DFT results

initially bare Al(100), then modified (added Cl: 0.8 per nm²), recoil ejection of Cl from the surface, kick along the outward normal to the Cl atom, which has 2 Cl-Al bonds to the surface and is outermost, 1.27 nm² cell at 0 K; r²SCAN molecular dynamics (remark: this method missed its lab check on differences between elements' cohesive energies; the fragment may still share charge with the slab where its flight was stopped); critical recoil energy: 3.88 eV; ratio of the recoil energy threshold to the removal energy with atoms held fixed: 1.13
H-passivated Si(100)-2×1 (one H on every dimer atom) after an uptake of 5.1 HCl/nm², recoil ejection of Cl from the surface, Cl recoil perpendicular to and away from the surface, outermost site, 1 Cl–Si surface bond, cell area 1.18 nm², 0 K; r²SCAN molecular dynamics (remark: this method missed its lab check on differences between elements' cohesive energies); ejection threshold energy, Cl leaving as Cl3Si: 4.49 eV
initially bare cubic TaN(100), then modified (added Cl: 5.2 per nm²), recoil ejection of Cl from the surface, Cl recoil perpendicular to and away from the surface, outermost site, 1 Cl–Ta surface bond, cell area 0.77 nm², 0 K; r²SCAN molecular dynamics (remark: not checked against measurements; the fragment may still share charge with the slab where its flight was stopped; r2SCAN probably overstates the slab's magnetism); critical recoil energy: 4.33 eV; ratio of the recoil energy threshold to the removal energy with atoms held fixed: 0.98
a-HfO2 with each replaced O exchanged for 2 F, 5.0 per nm², starting from the bare surface, recoil ejection of HfF5 from the surface, HfF5 with its shared ligands kicked outward normal to the surface, its Hf bonded to 1 surface F atoms and its F atoms making 4 bonds to surface Hf, Hf 1.87 Å under the uppermost atom, 1.19 nm², 0 K; r²SCAN molecular dynamics (remark: not checked against measurements; it probably comes clear as an ion, and the cost of making it neutral is counted; a learned potential made the glass; the threshold for a recoil of one of its atoms alone could be quite different); critical recoil energy: 13.0 eV; ratio of the recoil energy threshold to the removal energy with atoms held fixed: 1.00
initially clean Cu(111) with 9.1 Cl atoms added per nm², recoil ejection of CuCl from the surface, CuCl kicked as a unit along the outward surface normal, shared ligands included, bound by 9 Cu-Cu, 2 Cu-Cl and 2 Cl-Cu bonds, Cu 1.60 Å below the topmost atom, 0.66 nm² supercell, T = 0 K; r²SCAN molecular dynamics (remark: this method missed its lab check on differences between elements' cohesive energies; it probably has to squeeze past another atom; the threshold for a recoil of one of its atoms alone could be quite different); critical recoil energy: 5.16 eV; ratio of the recoil energy threshold to the removal energy with atoms held fixed: 1.23
initially unterminated α-Al2O3(0001) carrying O-to-2 Cl replacements at 2.9 per nm², recoil ejection of AlCl from the surface, kick along the outward normal to the group fragment of 1 Al and 1 Cl as a whole with ligands that it shared with its neighbours, which has 3 Al-O and 1 Cl-Al bonds to the surface and whose Al lies 2.31 Å below the highest atom, 1.37 nm² cell at 0 K; r²SCAN molecular dynamics (remark: not checked against measurements; a weaker kick already tears the group apart; the threshold for a recoil of one of its atoms alone could be quite different); critical recoil energy: 21.9 eV; ratio of the recoil energy threshold to the removal energy with atoms held fixed: 1.83
bare buckled-dimer Ge(100)-p(2×2) + F (3.1 nm⁻²), recoil ejection of F from the surface, F recoil perpendicular to and away from the surface, outermost site, 1 F–Ge surface bond, cell area 1.28 nm², 0 K; r²SCAN molecular dynamics (remark: this method missed its lab check on differences between elements' cohesive energies); critical recoil energy: 5.07 eV; ratio of the recoil energy threshold to the removal energy with atoms held fixed: 1.07
initially clean Mo(110) with 4.8 S atoms added per nm², recoil ejection of S from the surface, PKA: outermost S with 3 S–Mo bonds to the surface, direction: outward normal, cell: 0.84 nm², temperature: 0 K; r²SCAN molecular dynamics (remark: this method missed its lab check on differences between elements' cohesive energies); critical recoil energy: 6.13 eV; ratio of the recoil energy threshold to the removal energy with atoms held fixed: 1.05